First-principles data

compound	space group	theory	energy offset between the first and second valence bands [eV]
AlN2H6Br3	C2/m, No. 12	r2SCAN+rVV10	0.57
cadmium phosphate	P2_1/c, No. 14	DFT (r2SCAN)	0.19
HoTlNa2Br6	R3, No. 146	r2SCAN+rVV10	0.59
alpha-CaCl2·4H2O	-	r2SCAN+rVV10	0.01
Au2CaS2	I4_1/amd, No. 141	DFT (r2SCAN)	0.00
NH5Br2	Imm2, No. 44	r2SCAN+rVV10	0.01
CsNaMg2As2	P4mm	r2SCAN+rVV10	0.00
RbSb	P2_12_12_1, No. 19	r2SCAN+rVV10	0.00